With DFT (r2SCAN), we obtain for the (201) surface of Co3ZnB2 (C2/m) a specific surface energy of 2.24 J/m2.

Calculations on a (121)-oriented surface of TaHf4ScGe4 (P4/m) with DFT (r2SCAN) yield a specific surface energy of 1.75 J/m2.